{"formula": "intermetallic Ir₂TiSn", "sg": "I4/mmm", "case": "193Ir Mössbauer spectrum", "xc": "r2SCAN", "quadrupole splitting ΔEQ of Ir [mm/s]": -0.08, "Ir-site Vzz [×10²¹ V/m²]": -0.50, "quadrupole asymmetry parameter for iridium": 0.00}
{"formula": "Y6Rh2AuTe3", "sg": "C2/m", "case": "197Au Mössbauer spectrum", "xc": "r2SCAN+rVV10", "quadrupole splitting ΔEQ of Au [mm/s]": 1.59, "Au-site Vzz [×10²¹ V/m²]": 15.0, "quadrupole asymmetry parameter for gold": 0.03}
{"formula": "calcium iridium palladium silicide CaIrPdSi₂", "sg": "I4̄m2", "case": "193Ir Mössbauer spectrum", "xc": "r2SCAN", "quadrupole splitting ΔEQ of Ir [mm/s]": -1.56, "Ir-site Vzz [×10²¹ V/m²]": -10.1, "quadrupole asymmetry parameter for iridium": 0.00}
{"formula": "palladium gold bismuth antimonide Pd₃AuBi₆Sb₂", "sg": "R3̄", "case": "197Au Mössbauer spectrum", "xc": "r2SCAN+rVV10", "quadrupole splitting ΔEQ of Au [mm/s]": -0.13}
{"formula": "intermetallic LaIr₂PdAl₄", "sg": "R3̄m", "case": "193Ir Mössbauer spectrum", "xc": "r2SCAN", "quadrupole splitting ΔEQ of Ir [mm/s]": 0.46, "Ir-site Vzz [×10²¹ V/m²]": 3.00, "quadrupole asymmetry parameter for iridium": 0.00}
{"formula": "LaIr2Ge2", "sg": "I4/mmm", "case": "193Ir Mössbauer spectrum", "xc": "r2SCAN", "quadrupole splitting ΔEQ of Ir [mm/s]": -1.03, "Ir-site Vzz [×10²¹ V/m²]": -6.70, "quadrupole asymmetry parameter for iridium": 0.00}
{"formula": "rubidium copper iridium bromide RbCuIrBr₆", "sg": "C2", "case": "193Ir Mössbauer spectrum", "xc": "r2SCAN+rVV10", "quadrupole splitting ΔEQ of Ir [mm/s]": -0.59, "Ir-site Vzz [×10²¹ V/m²]": -3.77, "quadrupole asymmetry parameter for iridium": 0.22}
{"formula": "intermetallic Nb₅Rh₄Ir", "sg": "P4/mmm", "case": "193Ir Mössbauer spectrum", "xc": "r2SCAN", "quadrupole splitting ΔEQ of Ir [mm/s]": 0.79, "Ir-site Vzz [×10²¹ V/m²]": 5.15, "quadrupole asymmetry parameter for iridium": 0.00}
{"formula": "intermetallic Y₂NiIr", "sg": "Amm2", "case": "193Ir Mössbauer spectrum", "xc": "r2SCAN", "quadrupole splitting ΔEQ of Ir [mm/s]": 2.41, "Ir-site Vzz [×10²¹ V/m²]": 15.0, "quadrupole asymmetry parameter for iridium": 0.52}
{"formula": "Sc3TaIr4", "sg": "I4/mmm", "case": "193Ir Mössbauer spectrum", "xc": "r2SCAN", "quadrupole splitting ΔEQ of Ir [mm/s]": -1.45, "Ir-site Vzz [×10²¹ V/m²]": -8.48, "quadrupole asymmetry parameter for iridium": 0.82}
{"formula": "BaIr2Si2", "sg": "Fddd", "case": "193Ir Mössbauer spectrum", "xc": "r2SCAN", "quadrupole splitting ΔEQ of Ir [mm/s]": -2.29, "Ir-site Vzz [×10²¹ V/m²]": -13.5, "quadrupole asymmetry parameter for iridium": 0.80}
{"formula": "Sc5Ni4Ir", "sg": "P4/mmm", "case": "193Ir Mössbauer spectrum", "xc": "r2SCAN", "quadrupole splitting ΔEQ of Ir [mm/s]": 0.80, "Ir-site Vzz [×10²¹ V/m²]": 5.19, "quadrupole asymmetry parameter for iridium": 0.00}
{"formula": "barium strontium iridium oxide Ba₃SrIr₂O₉", "sg": "C2/c", "case": "193Ir Mössbauer spectrum", "xc": "r2SCAN", "quadrupole splitting ΔEQ of Ir [mm/s]": 3.35, "Ir-site Vzz [×10²¹ V/m²]": 21.6, "quadrupole asymmetry parameter for iridium": 0.16}
{"formula": "intermetallic NiPd₄Au₂", "sg": "Cmmm", "case": "197Au Mössbauer spectrum", "xc": "r2SCAN", "quadrupole splitting ΔEQ of Au [mm/s]": -0.17}
{"formula": "strontium gold germanide SrAuGe", "sg": "Pmmm", "case": "197Au Mössbauer spectrum", "xc": "r2SCAN", "quadrupole splitting ΔEQ of Au [mm/s]": 4.70, "Au-site Vzz [×10²¹ V/m²]": 44.0, "quadrupole asymmetry parameter for gold": 0.22}
{"formula": "Y2Ir3AuGa4", "sg": "P-4m2", "case": "197Au Mössbauer spectrum", "xc": "r2SCAN", "quadrupole splitting ΔEQ of Au [mm/s]": 1.96, "Au-site Vzz [×10²¹ V/m²]": 18.5, "quadrupole asymmetry parameter for gold": 0.00}
{"formula": "intermetallic Mg₈Ir₂In", "sg": "Cm", "case": "193Ir Mössbauer spectrum", "xc": "r2SCAN", "quadrupole splitting ΔEQ of Ir [mm/s]": 0.82, "Ir-site Vzz [×10²¹ V/m²]": 4.99, "quadrupole asymmetry parameter for iridium": 0.61}
{"formula": "Ca3Au2Ga7", "sg": "R-3m", "case": "197Au Mössbauer spectrum", "xc": "r2SCAN", "quadrupole splitting ΔEQ of Au [mm/s]": -0.95, "Au-site Vzz [×10²¹ V/m²]": -8.97, "quadrupole asymmetry parameter for gold": 0.00}
{"formula": "NiIrPt2", "sg": "Cmmm", "case": "193Ir Mössbauer spectrum", "xc": "r2SCAN", "quadrupole splitting ΔEQ of Ir [mm/s]": 0.44, "Ir-site Vzz [×10²¹ V/m²]": 2.61, "quadrupole asymmetry parameter for iridium": 0.77}
{"formula": "gold rhodium selenide AuRh₅Se₈", "sg": "F4̄3m", "case": "197Au Mössbauer spectrum", "xc": "r2SCAN", "quadrupole splitting ΔEQ of Au [mm/s]": 0.02}
{"formula": "Ca2IrGa6", "sg": "C2/m", "case": "193Ir Mössbauer spectrum", "xc": "r2SCAN", "quadrupole splitting ΔEQ of Ir [mm/s]": 0.54, "Ir-site Vzz [×10²¹ V/m²]": 3.04, "quadrupole asymmetry parameter for iridium": 0.96}
{"formula": "intermetallic Cu₃Au", "sg": "Pmmn", "case": "197Au Mössbauer spectrum", "xc": "r2SCAN", "quadrupole splitting ΔEQ of Au [mm/s]": 0.22, "Au-site Vzz [×10²¹ V/m²]": 2.07, "quadrupole asymmetry parameter for gold": 0.07}
{"formula": "rubidium copper gold bromide RbCuAuBr₆", "sg": "P1", "case": "197Au Mössbauer spectrum", "xc": "r2SCAN+rVV10", "quadrupole splitting ΔEQ of Au [mm/s]": -0.30, "Au-site Vzz [×10²¹ V/m²]": -2.65, "quadrupole asymmetry parameter for gold": 0.66}
{"formula": "intermetallic La₂Ir₂Au", "sg": "Immm", "case": "197Au Mössbauer spectrum", "xc": "r2SCAN", "quadrupole splitting ΔEQ of Au [mm/s]": 4.39, "Au-site Vzz [×10²¹ V/m²]": 39.6, "quadrupole asymmetry parameter for gold": 0.53}